HISS gives a Ga dangling bond (backed by two As and one O) near the interface of Al2O3 on Ga-terminated GaAs(001) (0.8 Å into the GaAs from interface 1, the upper cation-terminated (001) face of GaAs against Al2O3, total charge 0, reaction: Ga-H + HF → Ga-F + H2) (remark: one path at one site in one model; a doubtful saddle; no saddle lies above both ends; not checked against measurements) an energy of the transition state relative to the neutral passivated site alone and HF in the gas of 0.79 eV. HISS predicts that a Si dangling bond (backed by two Si and one O) near the interface of SiO2 on Si(001) (1.2 Å into the Si from interface 1, total charge 0, reaction: Si-H + HF → Si-F + H2) (remark: one path at one site in one model; not checked against measurements) has an energy of the transition state relative to the neutral passivated site alone and HF in the gas of 1.24 eV, an energy of the final state relative to the neutral passivated site alone and HF in the gas of -1.19 eV and a reaction energy from separated reactants to separated products of -1.19 eV. HISS gives a C dangling bond (backed by three Si) near the interface of SiO2 on the polar faces of 4H-SiC (0.8 Å into the 4H-SiC from interface 2, the C face, (000-1), of 4H-SiC against SiO2, total charge 0, reaction: C-H + HF → C-F + H2) (remark: one path at one site in one model; more than one step, with one saddle converged; not checked against measurements) an energy of the transition state relative to the neutral passivated site alone and HF in the gas of 5.60 eV.